Simulation summary

With r²SCAN+D3(BJ)-ATM, we obtain for ZnRbCsTe (F$\bar{4}$3m) a lowest zone-center optical phonon frequency (negative if imaginary) of 43.74 cm⁻¹, a mean clamped-ion dielectric constant of 5.864, a directionally averaged long-wavelength refractive index of 2.421 and an extraordinary minus ordinary refractive index of 0.000.
With DFT-r2SCAN, we obtain for Ca$_5$BaSi$_2$O$_2$ (Imm2) an incompressibility of 57 GPa.
With evGW@r²SCAN, we obtain for Pt$_4$Ge$_4$TeS$_3$ (R3) a computed E$_g$ of 1.3 eV.
Calculations on HfHgO$_3$ (R$\bar{3}$c) with DFT-r2SCAN yield a directional harmonic mean hole mass ⟨1/m$_h$*⟩⁻¹ of 3.449 m0 and a maximum zone-centre vibrational frequency of the computational cell of 763.5 cm⁻¹.
Calculations on AuPd$_4$ (Immm) with HSEsol yield a computed E$_g$ of 0.0 eV.
Calculations on tetragonal rutile SnO$_2$ (at 5 GPa) with GLLB-SC yield a CBM effective mass of 0.26 m0. Experiment gives SnO2 (P42/mnm) at ambient pressure an electron mass of 0.3 m_e (density-of-states).
With DFT-PBEsol, we obtain for chalcopyrite BeSiP$_2$ a VRH shear modulus G of 70.46 GPa, a Hill-averaged Young's modulus of 170.5 GPa, an elastic stiffness constant C$_{11}$ of 166.9 GPa, an elastic stiffness constant C$_{12}$ of 61.78 GPa and an elastic stiffness constant C$_{13}$ of 63.54 GPa.
Calculations on Al$_2$GaZnAg (I4mm) with r²SCAN-L yield a density of electronic states g(E) within roughly 0.2 eV on either side of the Fermi level of 0.251 states/eV per atom.
Calculations on NbLaSrBaO$_6$ (Cm) with DFT-r2SCAN yield an E$_{form}$ of -3.3 eV atom⁻¹.
With SevenNet-l3i5 (machine-learned potential), we obtain for Y$_2$Sb (P4/nmm) a lowest zone-center optical phonon frequency (negative if imaginary) of 55.84 cm⁻¹.
Calculations on ordered Nb$_{0.5}$Ta$_{0.5}$C (R$\bar{3}$m) with DFT-PBEsol yield a mean atomic volume of 11 Å^3/atom.
Calculations on Cu$_2$Au$_2$ZrScMg$_2$ (P$\bar{4}$m2) with vdW-DF3-opt2 yield an E$_{form}$ of -0.5 eV atom⁻¹.